Simulation summary

gaseous AlMe(NMe2)2, name: bis(dimethylamido)(methyl)aluminium | ωB97M-V without VV10//ωB97X-D3(BJ) | electric dipole moment: 0.17 D
gaseous La(dmap)3, dmap: 1-dimethylamino-2-propoxo | PBE0-D3(BJ) | molecular dipole moment: 2.90 D | HOMO energy, E_HOMO: -6.06 eV | calculated HOMO-LUMO energy gap: 5.72 eV | ZPE: 1350.2 kJ/mol | standard molar entropy at 298 K: 775 J/(mol K) | wavenumber of the strongest IR-active mode in the harmonic approximation: 2982 cm⁻¹
an isolated pair of neutral Mn and Se atoms, lowest electronic state found, positive if the Se end is positive | scalar-relativistic r2SCAN | dipole moment μ at an interatomic distance of 0.6 Å: 2.53 D | dipole moment μ at an interatomic distance of 0.7 Å: 1.54 D | dipole moment μ at an interatomic distance of 0.8 Å: 1.19 D | dipole moment μ at an interatomic distance of 0.9 Å: 0.36 D | dipole moment μ at an interatomic distance of 1 Å: -0.35 D | dipole moment μ at an interatomic distance of 1.1 Å: 0.56 D
gaseous Al2(NEt2)2(tBu)2H2, from the crystal with space group P21/c, 2 formula units per primitive cell, hypothetical packing copied from the Ga analogue | rev-vdW-DF2 | electric dipole moment: 0.00 D | mean distance between bonded aluminum and carbon atoms: 2.009 Å | mean distance between bonded aluminum and nitrogen atoms: 1.986 Å
gaseous Ni(NMe2)2, name: bis(dimethylamido)nickel | ωB97M-V without VV10//ωB97X-D3(BJ) (remark: a ground state's spin is unsure) | electric dipole moment: 0.00 D
gaseous Si(NMe2)3(OEt), name: tris(dimethylamino)(ethoxy)silane | ωB97M-V without VV10//ωB97X-D3(BJ) | electric dipole moment: 0.98 D
gaseous Se(NH2)(OiPr), name: amido(isopropoxo)selenium | ωB97M-V without VV10//ωB97X-D3(BJ) | electric dipole moment: 1.90 D
gaseous ZrCl3(OMe) | PBE0-D3(BJ) | molecular dipole moment: 3.45 D | HOMO energy, E_HOMO: -9.17 eV | calculated HOMO-LUMO energy gap: 7.32 eV | ZPE: 119.1 kJ/mol | standard molar entropy at 298 K: 412 J/(mol K) | wavenumber of the strongest IR-active mode in the harmonic approximation: 1213 cm⁻¹
gaseous Ti(SMe)4, name: tetrakis(methanethiolato)titanium | ωB97M-V without VV10//ωB97X-D3(BJ) | electric dipole moment: 0.82 D
gaseous ReO(OH), name: hydroxooxorhenium | ωB97M-V without VV10//ωB97X-D3(BJ) | electric dipole moment: 2.87 D
gaseous SbEt3 | PBE0-D3(BJ) | molecular dipole moment: 0.92 D | HOMO energy, E_HOMO: -6.19 eV | calculated HOMO-LUMO energy gap: 6.01 eV | ZPE: 513.4 kJ/mol | standard molar entropy at 298 K: 438 J/(mol K) | wavenumber of the strongest IR-active mode in the harmonic approximation: 3035 cm⁻¹
gaseous Sn(NMe2)(OH)3 | PBE0-D3(BJ) | molecular dipole moment: 1.06 D | HOMO energy, E_HOMO: -6.60 eV | calculated HOMO-LUMO energy gap: 5.23 eV | ZPE: 318.8 kJ/mol | standard molar entropy at 298 K: 452 J/(mol K) | wavenumber of the strongest IR-active mode in the harmonic approximation: 860 cm⁻¹
gaseous Al(CH2SiMe3)Cl2 | PBE0-D3(BJ) | molecular dipole moment: 2.69 D | HOMO energy, E_HOMO: -8.12 eV | calculated HOMO-LUMO energy gap: 7.28 eV | ZPE: 369.5 kJ/mol | standard molar entropy at 298 K: 485 J/(mol K) | wavenumber of the strongest IR-active mode in the harmonic approximation: 952 cm⁻¹
gaseous Mo(OMe)3, name: trimethoxomolybdenum | ωB97M-V without VV10//ωB97X-D3(BJ) | electric dipole moment: 2.68 D
an isolated pair of neutral Tc and Os atoms, lowest electronic state found, positive if the Os end is positive | scalar-relativistic r2SCAN | dipole moment μ at an interatomic distance of 0.8 Å: -1.68 D | dipole moment μ at an interatomic distance of 0.9 Å: -1.90 D | dipole moment μ at an interatomic distance of 1 Å: -2.00 D | dipole moment μ at an interatomic distance of 1.1 Å: -1.45 D | dipole moment μ at an interatomic distance of 1.2 Å: -0.81 D | dipole moment μ at an interatomic distance of 1.3 Å: -0.64 D
single gas-phase pair of neutral Nb and Ru atoms, most stable electronic state found, plus sign indicates excess positive charge on the Ru side | scalar-relativistic r2SCAN | dipole moment μ at an interatomic distance of 0.7 Å: -3.08 D | dipole moment μ at an interatomic distance of 0.8 Å: -2.00 D | dipole moment μ at an interatomic distance of 0.9 Å: -2.13 D | dipole moment μ at an interatomic distance of 1 Å: -2.24 D | dipole moment μ at an interatomic distance of 1.1 Å: -2.07 D | dipole moment μ at an interatomic distance of 1.2 Å: -1.67 D